Simulation summary

Within HSE06, Ca2(CN2)F2 (space group P21/m) is found to have an ε_inf of 2.63, a minimum optical phonon frequency at q = 0 of 50 cm-1 and a highest zone-centre phonon wavenumber with the longitudinal-optical (LO) correction of 2211 cm-1.
Within r2SCAN, HfPb2S4 (space group Cmce, no. 64) is found to have an ε_inf of 9.82.
Ho2O6TiZn (space group P21/m, no. 11) was studied in r2SCAN, where its ε_inf equals 4.89, its minimum optical phonon frequency at q = 0 equals 79 cm-1, its highest zone-centre phonon wavenumber with the longitudinal-optical (LO) correction equals 720 cm-1 and its mean infrared-active phonon frequency equals 169 cm-1.
Within HSE06, BiNbO4 (space group C2/c, no. 15) is found to have an ε_inf of 5.69, a minimum optical phonon frequency at q = 0 of 62 cm-1 and a highest zone-centre phonon wavenumber with the longitudinal-optical (LO) correction of 806 cm-1.
Within r2SCAN, Cd3Sb4Sr3 (space group I-43d, no. 220) is found to have an ε_inf of 16.93.
Cu2Te4TiZn (space group Pmn21, no. 31) was studied in r2SCAN, where its ε_inf equals 13.03, its minimum optical phonon frequency at q = 0 equals 37 cm-1 and its highest zone-centre phonon wavenumber with the longitudinal-optical (LO) correction equals 290 cm-1.
F12Mg4Na3Rb (space group Im-3, no. 204) was studied in r2SCAN, where its ε_inf equals 1.97, its minimum optical vibrational frequency equals 17 cm-1, its highest zone-centre phonon wavenumber with the longitudinal-optical (LO) correction equals 571 cm-1 and its frequency of Na vibrating in phase with its periodic images equals 181 cm-1.
Within r2SCAN, Br3CaRb (space group Pnma, no. 62) is found to have an ε_inf of 2.86.